IGZO (InGaZnO₄) (P2/m), pair made of a zinc vacancy defect and a hydrogen interstitial, Ga and Zn ordered in rows, charge 0, spin 1/2, about C1 symmetry, nucleus: O with 2 Ga at 1.86 to 2.11 Å and 2 Zn at 2.03 Å, 2.69 Å from the atom with the most spin by HSE06 (remark: this charge is never the stable one) → p-projected spin magnetization within the atom's PAW sphere 0.032 electrons